Computed values

formula  symmetry  case  theory  remark  result
zircon-type HfSiO₄  -  fluorine-silicon pair (F_O–Si_Hf), charge +2, spin 1/2, about C1 symmetry, nucleus: O with 2 Si at 1.71 to 1.77 Å and 1 Hf at 2.56 Å, 2.64 Å from the atom with the most spin  HSE06  -  site-projected net spin of p character (PAW sphere) 0.022 electrons
amorphous ternary oxide containing indium and zinc in a mole ratio of 5 to 1  -  In atom (bonded to 5 O; 2.65 Å from the defect) at interstitial H (charge -1; as a hydroxyl; nearest metals Zn at 2.6 Å, In at 2.6 Å, In at 2.7 Å, In at 2.8 Å and In at 2.8 Å)  r²SCAN  such values missed their lab check, which had only other elements; a learned potential made the glass; it may ionize in a larger cell; metals trap two of the electrons, and in HSE06 such forms are almost never as stable as charge +1; includes a lasting rearrangement of the glass  indium-115 quadrupolar coupling C_Q 311 MHz; EFG asymmetry parameter η 0.43
β-ZrF4(100)  -  reaction Zr(CH3COO)3* + F* + CH3COOH(g) → Zr(CH3COO)4* + HF(g) at a top Zr atom (originally bonded to 6 F), 1.54 nm² cell  rev-vdW-DF2//r²SCAN+rVV10  not checked against measurements; a state may be metastable  ΔE_rxn for the ligand-uptake step 0.87 eV
O-deficient site (V_O) with added F close to the a-ZrO₂/a-Al₂O₃ interface  -  depth in a-Al₂O₃ = 0.1 Å, relative to interface 1  HSE06  one site in one model  total spin magnetization in charge state +3 0.00 μ_B; d_min of the F atom (bond to Al, q = +3) 1.816 Å; IAO partial charge on F (charge state +3) -0.51 e
a-Si₃N₄ with F and NH after structural rearrangement  -  one impact of a neutral 5 eV O atom, perpendicular incidence, path 1.77 Å from H lying 0.7 Å above the top and 1.30 Å from N lying at the top itself, slab temperature 0 K, depths referenced to the highest host atom, positive downward  r²SCAN molecular dynamics  one trajectory, not a mean; a learned potential made the glass  depth of the projectile at t = 44.6 fs 0.18 Å; depth of the projectile at t = 60.2 fs -0.08 Å; depth of the projectile at t = 86.2 fs -0.32 Å; depth of the projectile at t = 125.1 fs -0.54 Å; depth of the projectile at t = 190.5 fs -0.18 Å; depth of the projectile at t = 231.2 fs 0.00 Å
zinc blende SiGe  F4̄3m  carbon-hydrogen pair (C_Si–Hᵢ), chemically ordered alloy, total spin moment of 1 μ_B in the 0 charge state and 0 μ_B in the -1 charge state, with the -1 state in a metastable geometry  r²SCAN  the same atoms are lower as another defect  mass-weighted displacement ΔQ between charge states 0 and -1 2.50 amu^½ Å; largest atomic displacement between the 0 and -1 charge states 0.23 Å
aqueous cleavage of the Si-Si bond of SiH(OSiH3)2-SiH3 (a cluster model of silicon's native oxide) by OH⁻ with N(CH3)4⁺  -  explicit solvation by 3 extra waters, 1 molar etchant in preassociated form, associative channel  ωB97M-V/SMD//B3LYP-D4  this method missed its lab check  relative Gibbs energy of the pre-reactive complex (25 °C, separated reactants as zero) 25.0 kJ/mol; ΔG at 25 °C from the separated reactants to the first transition state (Si–O bond formation with hydrogen transfer) 28.9 kJ/mol; relative free energy ΔG of the adduct IM1 at 25 °C (separated reactants taken as zero) -12.0 kJ/mol; Gibbs free energy of TS2 (Si–Si bond cleavage) relative to the separated reactants at 25 °C -0.8 kJ/mol; G(INT2) − G(separated reactants) at 25 °C (bond broken, new group on the center) -29.0 kJ/mol; Gibbs free energy of TS3 (H transfer) relative to the separated reactants at 25 °C -27.3 kJ/mol
the reaction CH3N* → CH3* + N* on Al/Ru-terminated RuAl(110)  -  -  r²SCAN+rVV10//rev-vdW-DF2  not checked against measurements; the slab's lower magnetic state isn't used  reaction energy E_rxn, non-interacting separate adsorbates -0.08 eV